Computed values

Formula	Space group	Case	Method	Remark	Result
vanadium(IV) oxide(R)	-	(110)-oriented surface, 12.8 Å thick layer	HSE	-	largest local spin magnetic moment μ_spin 0.899 Bohr magnetons
B6P5Sb	Cm	S substituting for P (site 4 of 5), 1 in 10	GGA-PBEsol	-	substitution energy 1.48 eV
tau4-FeAl3Si2	Pbcn	-	HLE17	-	electronic density of states near the Fermi level (within about 0.4 eV) 0.251 states/eV per atom
Hf3S3Se2Te	R3	two-dimensional crystal, 2-layer	HSEsol	doubtful	VBM depth below vacuum 5.91 eV
SrH4N2	I41/amd	(110)-oriented surface, 5.8 Å thick layer	rSCAN	-	calculated smallest direct gap 2.817 eV
gamma-SrRh2As2	-	-	SevenNet-0 (machine-learned potential)	-	V/N 20.8 Å³/atom
Lu2Ge2O7	C2/m	(110) surface, 16.1 Å film	r2SCAN+D3(BJ)	-	VBM depth below vacuum 7.09 eV
Tl2ReBr6	C2/m	two-dimensional crystal, 2-layer	LDA	not the ground state	VBM depth below vacuum 5.65 eV
Cs4STe	R-3m	-	r²SCAN	-	G_H 4.21 GPa; VRH Young's modulus 11.37 GPa; elastic stiffness coefficient c11 17.07 GPa; elastic stiffness coefficient c12 9.97 GPa; elastic stiffness coefficient c13 10.45 GPa; elastic stiffness coefficient c33 19.28 GPa
LaCo2Zn5	-	(010)-oriented film, film thickness ~7 Å, plane indexed on the ordered lattice, Cd replacing the outermost Zn atoms	HSEsol	-	electronic density of states near the Fermi level (within about 0.2 eV) 0.452 states/eV per atom
SnSi3CGe3	Pm	germanium-site bismuth (site 3 of 6), 1-in-12 replacement	r²SCAN	-	unit-cell parameter a 7.750 angstrom; cell parameter along the b axis 3.878 angstrom; lattice parameter c 11.43 angstrom; average distance from the impurity site to the 4 nearest atoms 2.687 angstrom; ΔV/V (per-atom volumes) 2.450 %
Ag2PbMnCl6	R-3	(11-20)-oriented surface, 13.3 Å thick layer	HSE	-	⟨d_NN⟩ 2.536 angstrom; vertical distance between the film's topmost and bottommost nuclei 12.90 angstrom; shortest interatomic distance 2.366 angstrom
W2Mo4C5Si	P3m1	tungsten-site vanadium (6-fold site), with 16.7% vanadium	GGA-PBEsol	-	electronic density of states near the Fermi level (within about 0.4 eV) 0.373 states/eV per atom
Ru3CoAl4	-	(100)-oriented film, slab thickness ca. 8 Å, Miller indices {110} in the underlying cubic lattice, Cu substitution at the outermost Al positions	r²SCAN	-	electronic density of states near the Fermi level (within about 0.2 eV) 0.696 states/eV per atom; spin polarisation near the Fermi level -32.66 %; largest local spin magnetic moment μ_spin 1.980 Bohr magnetons
PdSnSe3	P21/m	sheet, 2 layers	LDA	doubtful: the k-mesh, or the interpolation on it, may be too coarse	electronic density of states near the Fermi level (within about 0.2 eV) 0.377 states/eV per atom
CaPt4Ge2	P42/mnm	(001) surface, 7.9 Å film	r2SCAN+SOC	-	electronic density of states near the Fermi level (within about 0.2 eV) 0.428 states/eV per atom